Simulation summary

BaTl2 in P63/mmc (r2SCAN structure) was studied in DFT (PBEsol), where its product of bulk resistivity and electron mean free path for current along a, with constant mean free path equals 70.5 ×10⁻¹⁶ Ω m², its product of bulk resistivity and electron mean free path for current along c, with constant mean free path equals 84.1 ×10⁻¹⁶ Ω m² and its ρ0λ from the directionally averaged conductivity in the constant-mean-free-path approximation equals 74.5 ×10⁻¹⁶ Ω m².
Within LAK, Zr5Sn3N in P63/mcm (r2SCAN structure) is found to have a product of bulk resistivity and electron mean free path for current along a, with constant mean free path of 32.9 ×10⁻¹⁶ Ω m², a product of bulk resistivity and electron mean free path for current along c, with constant mean free path of 18.0 ×10⁻¹⁶ Ω m² and a ρ0λ from the directionally averaged conductivity in the constant-mean-free-path approximation of 25.8 ×10⁻¹⁶ Ω m².
Na₅Sn₂ in No. 166 (at the r2SCAN equilibrium geometry) was studied in HSE06 hybrid DFT, where its product of bulk resistivity and electron mean free path for current along a, with constant mean free path equals 31.1 ×10⁻¹⁶ Ω m², its product of bulk resistivity and electron mean free path for current along c, with constant mean free path equals 49.6 ×10⁻¹⁶ Ω m² and its ρ0λ from the directionally averaged conductivity in the constant-mean-free-path approximation equals 35.6 ×10⁻¹⁶ Ω m².
Within r2SCAN meta-GGA, Ni₅Al₃ in No. 65 (r²SCAN meta-GGA geometry, axes labelled b, a, c from longest to shortest) is found to have a product of bulk resistivity and electron mean free path for current along a, with constant mean free path of 10.7 ×10⁻¹⁶ Ω m², a product of bulk resistivity and electron mean free path for current along b, with constant mean free path of 18.4 ×10⁻¹⁶ Ω m², a product of bulk resistivity and electron mean free path for current along c, with constant mean free path of 11.0 ×10⁻¹⁶ Ω m² and a ρ0λ from the directionally averaged conductivity in the constant-mean-free-path approximation of 12.6 ×10⁻¹⁶ Ω m².
Nb₅Pd₄P₄ in No. 87 (at the r2SCAN equilibrium geometry) was studied in LAK, where its product of bulk resistivity and electron mean free path for current along a, with constant mean free path equals 24.2 ×10⁻¹⁶ Ω m², its product of bulk resistivity and electron mean free path for current along c, with constant mean free path equals 22.3 ×10⁻¹⁶ Ω m² and its ρ0λ from the directionally averaged conductivity in the constant-mean-free-path approximation equals 23.5 ×10⁻¹⁶ Ω m².
Within r2SCAN with spin–orbit coupling, Hf₃Cu₄Si₄ in No. 71 (structure optimized with r2SCAN, axes chosen so that c > b > a) is found to have a product of bulk resistivity and electron mean free path for current along a, with constant mean free path of 22.8 ×10⁻¹⁶ Ω m², a product of bulk resistivity and electron mean free path for current along b, with constant mean free path of 13.4 ×10⁻¹⁶ Ω m², a product of bulk resistivity and electron mean free path for current along c, with constant mean free path of 20.6 ×10⁻¹⁶ Ω m² and a ρ0λ from the directionally averaged conductivity in the constant-mean-free-path approximation of 18.0 ×10⁻¹⁶ Ω m².
Within r2SCAN with spin–orbit coupling, Y₂Rh₃Ge in No. 166 (remark: not checked against measurements) is found to have a product of bulk resistivity and electron mean free path for current along a, with constant mean free path of 20.3 ×10⁻¹⁶ Ω m², a product of bulk resistivity and electron mean free path for current along c, with constant mean free path of 8.19 ×10⁻¹⁶ Ω m² and a (ρ₀λ)_avg, average over transport directions, constant mean free path of 13.6 ×10⁻¹⁶ Ω m².
MoSi2-type Ti₂Zn in No. 139 (at the r2SCAN equilibrium geometry) was studied in HSE06 hybrid DFT, where its product of bulk resistivity and electron mean free path for current along a, with constant mean free path equals 10.5 ×10⁻¹⁶ Ω m², its product of bulk resistivity and electron mean free path for current along c, with constant mean free path equals 16.7 ×10⁻¹⁶ Ω m² and its ρ0λ from the directionally averaged conductivity in the constant-mean-free-path approximation equals 12.0 ×10⁻¹⁶ Ω m².
LuRuGe in Pnma (r2SCAN structure, axes b < a < c) was studied in r2SCAN with spin–orbit coupling, where its product of bulk resistivity and electron mean free path for current along a, with constant mean free path equals 29.5 ×10⁻¹⁶ Ω m², its product of bulk resistivity and electron mean free path for current along b, with constant mean free path equals 10.2 ×10⁻¹⁶ Ω m², its product of bulk resistivity and electron mean free path for current along c, with constant mean free path equals 15.3 ×10⁻¹⁶ Ω m² and its ρ0λ from the directionally averaged conductivity in the constant-mean-free-path approximation equals 15.2 ×10⁻¹⁶ Ω m².
Within DFT (PBEsol), LuAlSi in Cmcm (r2SCAN structure, axes a < c < b) is found to have a product of bulk resistivity and electron mean free path for current along a, with constant mean free path of 12.5 ×10⁻¹⁶ Ω m², a product of bulk resistivity and electron mean free path for current along b, with constant mean free path of 29.2 ×10⁻¹⁶ Ω m², a product of bulk resistivity and electron mean free path for current along c, with constant mean free path of 20.4 ×10⁻¹⁶ Ω m² and a ρ0λ from the directionally averaged conductivity in the constant-mean-free-path approximation of 18.4 ×10⁻¹⁶ Ω m².
Heusler Rh₂CuSn was studied in TASK (remark: not checked against measurements), where its resistivity–mean free path product, constant-λ approximation equals 13.7 ×10⁻¹⁶ Ω m².
Within LAK, NiAs-type IrSn (remark: not checked against measurements) is found to have a product of bulk resistivity and electron mean free path for current along a, with constant mean free path of 10.0 ×10⁻¹⁶ Ω m², a product of bulk resistivity and electron mean free path for current along c, with constant mean free path of 14.4 ×10⁻¹⁶ Ω m² and a (ρ₀λ)_avg, average over transport directions, constant mean free path of 11.2 ×10⁻¹⁶ Ω m².
Within r2SCAN meta-GGA, C14 CaMg₂ (at the r2SCAN equilibrium geometry) is found to have a product of bulk resistivity and electron mean free path for current along a, with constant mean free path of 17.5 ×10⁻¹⁶ Ω m², a product of bulk resistivity and electron mean free path for current along c, with constant mean free path of 15.9 ×10⁻¹⁶ Ω m² and a ρ0λ from the directionally averaged conductivity in the constant-mean-free-path approximation of 16.9 ×10⁻¹⁶ Ω m².
Within DFT (PBEsol), MgCu₄In in No. 216 (remark: not checked against measurements) is found to have a resistivity–mean free path product, constant-λ approximation of 8.61 ×10⁻¹⁶ Ω m².
Within HSE06 hybrid DFT, Mg₃In in No. 194 (at the r2SCAN equilibrium geometry) is found to have a product of bulk resistivity and electron mean free path for current along a, with constant mean free path of 10.8 ×10⁻¹⁶ Ω m², a product of bulk resistivity and electron mean free path for current along c, with constant mean free path of 9.77 ×10⁻¹⁶ Ω m² and a ρ0λ from the directionally averaged conductivity in the constant-mean-free-path approximation of 10.4 ×10⁻¹⁶ Ω m².
Within DFT (PBEsol), Ta₅Sb₄ in No. 87 (at the r2SCAN equilibrium geometry) is found to have a product of bulk resistivity and electron mean free path for current along a, with constant mean free path of 27.5 ×10⁻¹⁶ Ω m², a product of bulk resistivity and electron mean free path for current along c, with constant mean free path of 20.4 ×10⁻¹⁶ Ω m² and a ρ0λ from the directionally averaged conductivity in the constant-mean-free-path approximation of 24.6 ×10⁻¹⁶ Ω m².
Within DFT (PBEsol), LiSnS₂ in No. 166 (at the r2SCAN equilibrium geometry) (remark: the lattice has imaginary phonons at 295 K in one or more functionals) is found to have a product of bulk resistivity and electron mean free path for current along a, with constant mean free path of 18.6 ×10⁻¹⁶ Ω m², a product of bulk resistivity and electron mean free path for current along c, with constant mean free path of 22.9 ×10⁻¹⁶ Ω m² and a ρ0λ from the directionally averaged conductivity in the constant-mean-free-path approximation of 19.8 ×10⁻¹⁶ Ω m².
L12 PdCu₃ (at the r2SCAN equilibrium geometry) was studied in LAK, where its resistivity–mean free path product, constant-λ approximation equals 8.08 ×10⁻¹⁶ Ω m².
Ti6O in P-31c (r2SCAN structure) was studied in r2SCAN meta-GGA, where its product of bulk resistivity and electron mean free path for current along a, with constant mean free path equals 26.0 ×10⁻¹⁶ Ω m², its product of bulk resistivity and electron mean free path for current along c, with constant mean free path equals 22.1 ×10⁻¹⁶ Ω m² and its ρ0λ from the directionally averaged conductivity in the constant-mean-free-path approximation equals 24.6 ×10⁻¹⁶ Ω m².
Within r2SCAN with spin–orbit coupling, rutile IrO₂ (at the r2SCAN equilibrium geometry) is found to have a product of bulk resistivity and electron mean free path for current along a, with constant mean free path of 13.2 ×10⁻¹⁶ Ω m², a product of bulk resistivity and electron mean free path for current along c, with constant mean free path of 17.9 ×10⁻¹⁶ Ω m² and a ρ0λ from the directionally averaged conductivity in the constant-mean-free-path approximation of 14.5 ×10⁻¹⁶ Ω m².
La₃Os in No. 62 (r²SCAN meta-GGA geometry, axes labelled b, a, c from longest to shortest) was studied in HSE06 hybrid DFT, where its product of bulk resistivity and electron mean free path for current along a, with constant mean free path equals 33.7 ×10⁻¹⁶ Ω m², its product of bulk resistivity and electron mean free path for current along b, with constant mean free path equals 28.3 ×10⁻¹⁶ Ω m², its product of bulk resistivity and electron mean free path for current along c, with constant mean free path equals 42.7 ×10⁻¹⁶ Ω m² and its ρ0λ from the directionally averaged conductivity in the constant-mean-free-path approximation equals 33.9 ×10⁻¹⁶ Ω m².
Within HSE06 hybrid DFT, Ru₂Si in No. 62 (remark: not checked against measurements) is found to have a product of bulk resistivity and electron mean free path for current along a, with constant mean free path of 18.9 ×10⁻¹⁶ Ω m², a product of bulk resistivity and electron mean free path for current along b, with constant mean free path of 8.70 ×10⁻¹⁶ Ω m², a product of bulk resistivity and electron mean free path for current along c, with constant mean free path of 14.9 ×10⁻¹⁶ Ω m² and a (ρ₀λ)_avg, average over transport directions, constant mean free path of 12.8 ×10⁻¹⁶ Ω m².
Ir₄Si₅ in No. 11 (geometry optimized at the r²SCAN level, axis convention b < a < c) was studied in LAK, where its ρ0λ from the directionally averaged conductivity in the constant-mean-free-path approximation equals 29.1 ×10⁻¹⁶ Ω m².
YPt2Si2 in I4/mmm (r2SCAN structure) was studied in HSE06 hybrid DFT, where its product of bulk resistivity and electron mean free path for current along a, with constant mean free path equals 13.1 ×10⁻¹⁶ Ω m², its product of bulk resistivity and electron mean free path for current along c, with constant mean free path equals 8.82 ×10⁻¹⁶ Ω m² and its ρ0λ from the directionally averaged conductivity in the constant-mean-free-path approximation equals 11.3 ×10⁻¹⁶ Ω m².